Simulation summary

amorphous SiO2 with 4.1 F per nm², etch step (*O)SiF3 + NF3(g) → *ONF2 + SiF4(g) (NF3 breaking the last Si-O back bond; once the site has reacted with 1 HF), at the Si that starts bonded to F at 1.56, F at 1.57, F at 1.57 and O at 1.61 Å, whose 1.61 Å bond breaks, 1.45 nm² cell / r²SCAN+rVV10 (remark: not checked against measurements; a better way to the gas may need less; one patch of a glass that a learned potential made; one site of one small amorphous model; the surface is metastable, as it has a lower form) / desorption energy of the gas-phase product: 0.38 eV